Calculated properties

1. copper substituted for silicon at the (111) twin boundary in MnP-structured NiSi, solute swapped for a Si atom 1.1 Å from the plane of the boundary, one per 1.14 nm² of boundary area: r²SCAN (remark: not checked against measurements) segregation energy from a substitutional site in bulk NiSi (negative if bound) 0.08 eV